Calculated properties

1. MnZnB (space group Cmcm, orthorhombic): r2SCAN g(E_F) 0.35 per eV per atom
2. (NH3OH)3PO4 (space group R3c, rhombohedral): r²SCAN+rVV10 mean Bader effective charge Q_B of N -0.66 e, mean Bader effective charge Q_B of H 0.55 e, mean Bader effective charge Q_B of P 3.86 e, mean Bader effective charge Q_B of O -1.22 e
3. Y8AuSb3Te4 (space group R-3m, rhombohedral): r²SCAN+rVV10 magnetic moment at the Au site 0.05 μB
4. Rb3CePm2S6 (space group C2/m): r²SCAN+rVV10 net magnetic moment excluding Pm 4f moments 1 μB per formula unit, magnetization excluding the Pm 4f moments 0.034 T